compound; symmetry; system; functional; remark; WF [eV]
CaAg2Zn2; I4/mmm; (100) surface, 4.2 Å film; HSE06; -; 3.67
SrLa2Sn2; P4/mbm; (100) surface, 4.5 Å film; LDA; -; 2.78
hexagonal Y₃RuIn₃Ge₂ (yttrium ruthenium indium germanide); P6̄2m, #189; (101̄0) surface plane, 6.3 Å slab; MS0; -; 3.38
(110)-oriented tetragonal Hf-Ru-Rh compound Hf₂RuRh surface; P4/mmm, #123; 9.1 Å slab; BLYP; -; 3.48
CoTe; P4/nmm; sheet, 4 layers; HSE06; -; 4.38
(112̄0)-oriented trigonal Ta-W-Mo compound Ta₂W₃Mo₄ surface; P3̄m1, #164; 6.7 Å slab; SG4; -; 4.67
rhombohedral Zr₂Mo₂C₃ (zirconium molybdenum carbide); R3m, #160; (112̄0) surface plane, 6.3 Å slab; HSE06; -; 3.30
(001)-oriented monoclinic NiCo₂Se₄ surface; C2/m, #12; 15.8 Å slab; r2SCAN; -; 5.28
Ti-Ir-Pt compound Ti₃Ir₂Pt; -; (101) surface slab, approximately 11 Å in thickness, {301}-oriented with respect to the parent tetragonal axes; r2SCAN; -; 4.19
Rh2InSn; -; (100) film, about 9 Å thick ({110} on the underlying cubic axes); PBEsol; -; 4.66
RbNbS3; Cmc21; (010) surface, 12.2 Å film; optB88-vdW; doubtful; 4.45
(110)-oriented cubic Mg-Sc-Pd compound Mg₂ScPd surface; F4̄3m, #216; 4.7 Å slab; PBEsol; -; 3.79
Fe2Ir; C2/m; (110) surface, 7.9 Å film; LDA; -; 4.32
TiPdNiGa; F-43m; (110) surface, 6.4 Å film; r2SCAN; -; 4.26
(110)-oriented tetragonal Mn-Co-Ni compound Mn₄Co₃Ni surface; P4/mmm, #123; 4.0 Å slab; r2SCAN+rVV10; -; 3.95
Co2Ni3; I4/mmm; (110) surface, 6.9 Å film; WC; -; 4.46
(110)-oriented tetragonal Sc-Pt-In compound ScPt₂In surface; P4/mmm, #123; 7.3 Å slab; SCAN+rVV10; -; 4.49
monoclinic Au₂GaTe₃ (gold gallium telluride); Cc, #9; (010) surface plane, 6.6 Å slab; HSE06; -; 5.48
ScTe₃ (scandium telluride); -; neutral Sc-site vacancy in a sheet, simulation box of 32 atoms; r2SCAN; doubtful; 4.99
(100)-oriented monoclinic Y₂Cr₂CSi₂ surface; C2/m, #12; 4.3 Å slab; HSE06; doubtful: the k-mesh, or the interpolation on it, may be too coarse; 3.72
(101)-oriented tetragonal Ir-Au-Sn compound IrAuSn₄ surface; P4/mmm, #123; 11.3 Å slab; r2SCAN+SOC; -; 4.30
monoclinic W₂NiP₃ (tungsten nickel phosphide); C2/m, #12; (100) surface plane, 18.2 Å slab; rev-vdW-DF2; -; 4.79
Sc-Hf-Sn compound ScHfSn; -; (100) surface slab, approximately 8 Å in thickness, {110}-oriented with respect to the parent tetragonal axes; LDA; -; 3.99
(110)-oriented tetragonal Ba-Sc-Zn compound BaScZn₂ surface; P4/mmm, #123; 10.0 Å slab; PBEsol; -; 2.78